DFT results

CH₃C(CH₂)NH₂ adspecies on the Al termination of NiAl(100) by rev-vdW-DF2 → d(C_ads–Al_surf), shortest 2.04 angstrom, d(N_ads–Al_surf), shortest 2.03 angstrom, maximum C-C bond length within the adsorbate 1.55 angstrom, adsorbate C–N bond length 1.54 angstrom
dissociation of adsorbed Ir(C₂H₄) into adsorbed Ir and adsorbed C₂H₄ on Al/Ir-terminated IrAl(110) precovered with 5.9 AlCl/nm², 1.02 nm² of surface per periodic cell by harmonic transition-state theory on r2SCAN+rVV10//rev-vdW-DF2 (remark: the same calculation in rev-vdW-DF2 missed its lab check on clean surfaces' barriers; the layer rearranges into a higher form than its reference, and a lower one may exist; only an estimate, as no saddle converged) → log₁₀ of the forward rate constant kf (s⁻¹) at 200 °C -9.4, log₁₀ of the forward rate constant kf (s⁻¹) at 300 °C -5.6, log₁₀ of the forward rate constant kf (s⁻¹) at 400 °C -3.0
amorphous InGaO_x (In/Ga = 2/1), O atom (bonded to 3 In and 1 Ga; 2.81 Å from the defect) at an O vacancy holding one H (charge +1; as H on metal; the missing O was bonded to 2 In and 1 Ga; nearest metals Ga at 1.9 Å, In at 2.3 Å, In at 2.6 Å, In at 3.2 Å and In at 3.4 Å) by DFT-r2SCAN (remark: such values missed their lab check; a learned potential made the glass) → NQCC C_Q for ¹⁷O 1.66 MHz, ηQ 0.50
Al-doped antipolar orthorhombic Pbca Hf₀.₇₅Zr₀.₂₅O₂ with 6.25% Al on the cation sites and 1.56% charge-compensating O vacancies on the O sites, fully relaxed, single Hf₂₃Zr₇Al₂O₆₃ SQS by DFT-PBEsol (remark: not checked against measurements) → ΔE vs. Pca2_1 -1.8 meV per formula unit